DFT results

- Ag2 Ca3 La3 Mg4 (Imm2, #44): HISS density of states within about 0.4 eV of the Fermi energy 0.657 states/eV per atom, ΔH_mix relative to CaMg2La (Fm-3m) and CaAg2La (Fm-3m) 26.29 meV atom⁻¹
- Bi3 In4 Sb1 (I4mm, #107): LDA density of states within about 0.4 eV of the Fermi energy 0.348 states/eV per atom, ΔH_mix relative to InBi (P4/nmm) and InSb (P4/nmm) 2.450 meV atom⁻¹